bare (111)-oriented copper surface, surface Cu atom (bonded to 9 Cu, and to C and Co of the adsorbate; 0.1 Å above the adsorbate-free surface's top heavy atom; one of 2 alike) beside intact adsorbed Co(CO)3(NO), surface coverage 1.14 nm⁻² by r2SCAN+rVV10 → smallest bond length d(Cu–Cu) 2.46 angstrom, upper end of the Cu–Cu bond-length range 2.65 angstrom, surface–adsorbate Cu–C bond length 2.46 angstrom, surface–adsorbate Cu–Co bond length 2.55 angstrom